DFT results

BaCuO5Pu (space group C2/c, monoclinic) was studied in r²SCAN+U, where its 5p orbital population per Ba atom (occupied states) equals 5.9, its normalized first moment of the occupied Ba 5p projected density of states about the VBM equals -10.93 eV, its 3d orbital population per Cu atom (occupied states) equals 9.2, its normalized first moment of the occupied Cu 3d projected density of states about the VBM equals -2.14 eV, its 6d orbital population per Pu atom (occupied states) equals 1.6 and its normalized first moment of the occupied Pu 6d projected density of states about the VBM equals -3.85 eV.